First-principles data

Compound	Symmetry	Case	Theory	Remark	Result
Mg$_{2}$ZnSeS$_{2}$	Cmc2$_{1}$	v$_{Se}$	r2SCAN with HSE06 band edges	-	E$_{ZPL}$ (electron capture, initial charge +1) 1.95 eV; lattice relaxation energy for electron capture by the +1 charge state 1.18 eV; average phonon energy for electron capture in charge state +1 18 meV; lower bound on the electron–phonon coupling strength (Huang–Rhys S) for electron capture at defect charge +1 66.2; classical energy barrier to non-radiative electron capture by the defect in charge state +1 0.13 eV; emission peak energy for radiative electron capture in charge state +1 0.77 eV
LaCO(001)	C2/m	terminated by O over La	r2SCAN	-	depth of empty surface states below the conduction band minimum 0.19 eV; scalar surface stress ½ Tr f (positive if tensile) 3.4 N/m
AgCoPaO4	Imma	-	r2SCAN+U	-	net magnetization 0.00 μ_B/atom
Bi2Ti4O11	C2/c	Pb on Bi's site	r2SCAN with HSE06 band edges	further charges may be stable	(-/+) transition level above the valence band 0.88 eV; (-/+) transition level below the conduction band 2.72 eV
SrCaNF	R3m	v$_{F}$	r2SCAN with HSE06 band edges	-	number of unpaired electrons (q = +1) 0.00; number of unpaired electrons (q = 0) 1; number of unpaired electrons (q = -1) 0.00
spinel ZnSc$_{2}$O$_{4}$	-	hole trapped by its own lattice distortion	r2SCAN	-	E$_{ST}$ 0.14 eV; level energy relative to the VBM (E − E$_{VBM}$) 0.89 eV; lattice distortion energy 0.75 eV
CuIn$_{2}$AsTe$_{2}$(001)	I$\bar{4}$m2	terminated by half a plane of Cu over Te, from the bulk band edges	r2SCAN+rVV10	-	ionization energy 4.73 eV
Te$_{2}$SeO$_{7}$	Pmn2$_{1}$	F$_{O}$, Wyckoff position 2a (0, 0.1, 0.13)	r2SCAN+rVV10 with HSE06 band edges	-	(-/+) transition level above the valence band 1.51 eV; (-/+) transition level below the conduction band 3.04 eV
IrO3	P6322	(10-10) surface, ending in half a plane of O over IrO2	r2SCAN	-	E$_{vac}$ − E$_{F}$ 7.09 eV
Sc$_{4}$C$_{3}$	I$\bar{4}$3d	Al$_{C}$, under the most favorable growth conditions for the defect	r2SCAN with HSE06 band edges	-	formation energy with the Fermi level at midgap 4.16 eV
olivine-type CaYGaO$_{4}$(301)	Pnma	terminated by O over O and Ga	r2SCAN	-	surface energy σ 1.17 J m-2
BaCl$_{2}$·H$_{2}$O	Pnma	v$_{O}$, under the most favorable growth conditions for the defect	r2SCAN with HSE06 band edges	further charges may be stable	formation energy at the VBM for charge state +2 -1.97 eV; formation energy at the VBM for charge state 0 1.70 eV